Computed values

product complex of the gas-phase protolysis Ir(hfac)(CO)2 + CH3OH → Ir(CH3O)(CO)2 + Hhfac, singlet; Hhfac: hexafluoroacetylacetone (enol), hfac: hexafluoroacetylacetonate by ωB97X-D3(BJ) => Ir-O distance (bond that the reaction breaks) 2.93 Å, Ir-O Mayer bond order (bond that the reaction breaks) 0.09, H-O distance (bond that the reaction breaks) 2.60 Å, H-O Mayer bond order (bond that the reaction breaks) 0.00, Ir-O distance (bond that the reaction forms) 1.95 Å, Ir-O Mayer bond order (bond that the reaction forms) 0.69
transition state of the gas-phase ligand exchange Ir(acac)(cod) + BCl3 → Ir(cod)Cl + BCl2OC(CH3)(CHC(CH3)(O)), singlet path, step 2 of 2; acac: acetylacetonate, cod: 1,5-cyclooctadiene by ωB97X-D3(BJ) => Ir-O distance (bond that the reaction breaks) 2.10 Å, Ir-O Mayer bond order (bond that the reaction breaks) 0.30, B-Cl distance (bond that the reaction breaks) 2.48 Å, B-Cl Mayer bond order (bond that the reaction breaks) 0.35, Ir-Cl distance (bond that the reaction forms) 2.38 Å, Ir-Cl Mayer bond order (bond that the reaction forms) 0.56
gas-phase protolysis Ir(acac)(CO)$_{2}$ + CH$_{3}$SH → Ir(CH$_{3}$S)(CO)$_{2}$ + Hacac, Hacac: acetylacetone (enol), acac: acetylacetonate by ωB97X-D3(BJ) => Ir-O distance (reacting bond in the first reactant) 2.04 Å, Ir-O Mayer bond order (reacting bond in the first reactant) 0.94, Hirshfeld charge on the Ir in the first reactant 0.09 e, H-S distance (reacting bond in the second reactant) 1.34 Å, H-S Mayer bond order (reacting bond in the second reactant) 0.98
an intermediate of the gas-phase ligand exchange Ir(hfac)(CO)2 + BH3 → IrH(CO)2 + BH2OC(CF3)(CHC(CF3)(O)), singlet, with both the old and the new bonds; hfac: hexafluoroacetylacetonate by ωB97X-D3(BJ) => Ir-O distance (bond that the reaction breaks) 2.09 Å, Ir-O Mayer bond order (bond that the reaction breaks) 0.30, B-H distance (bond that the reaction breaks) 1.28 Å, B-H Mayer bond order (bond that the reaction breaks) 0.72, Ir-H distance (bond that the reaction forms) 1.91 Å, Ir-H Mayer bond order (bond that the reaction forms) 0.25
the gas-phase protolysis Ir(CH3O)F5 + CH3OH → Ir(CH3O)2F4 + HF by ωB97X-D3(BJ) => Ir-O distance (new bond in the first product) 1.88 Å, Ir-O Mayer bond order (new bond in the first product) 1.03, Hirshfeld charge on the Ir in the first product 0.71 e, H-F distance (new bond in the second product) 0.93 Å, H-F Mayer bond order (new bond in the second product) 0.97